Task: estimate the r²SCAN result for HfZrS4 (I-4m2).
Answer: calculated electronic band gap 0.75 eV

Task: estimate the GGA-PBEsol result for Ta2S5 (Pmm2).
Answer: cell volume per atom 22.0 Å^3/atom

Q: What does GGA-PBE give for Al2S3 (aluminum sulfide) (R-3c) ((0001) plane strained biaxially by +3%)?
A: The unit-cell parameter a is 6.256 Å, the lattice constant c is 16.18 Å, the D_calc is 2.728 g/cm^3, the nearest-neighbor distance averaged over all atoms is 2.438 Å, the shortest center-to-vertex distance in the S coordination polyhedron is 2.438 Å and the longest S–neighbour distance in the first coordination sphere is 2.492 Å.
Experimentally, unstrained Al2S3 (γ, R-3c) has a density of 2.36 g/cm³.

Q: What does TPSS give for NiSi (P63/mmc) (started as wurtzite)?
A: The calculated electronic band gap is 0.00 eV.
Experiment gives NiSi (Pnma) a band gap of 0 eV (metallic, no gap).

Task: estimate the GGA-PBE result for In3Ga2AsN6 (P3m1).
Answer: D_calc 6.163 g/cm^3, nearest-neighbor distance averaged over all atoms 2.039 Å, unit-cell parameter a 3.511 Å, lattice constant c 16.23 Å and average distance from the As site to its 4 nearest neighbors 2.023 Å

Q: What does GGA-PBE give for Mg2GeSiO6 (R3)?
A: The E_f is -2.32 eV atom⁻¹.

Task: estimate the GGA-PBE result for Ag3Sn (P-6m2).
Answer: density of electronic states g(E) within roughly 0.2 eV on either side of the Fermi level 0.263 states/eV per atom and average band velocity magnitude at EF 12.39 10⁵ m/s

Task: estimate the PET-OMAD-S (machine-learned potential) result for InBN2 (P3m1) (with the lattice vectors of GaBN2) (remark: without LO-TO splitting).
Answer: maximum zone-center phonon frequency (no LO-TO splitting) 1398 cm-1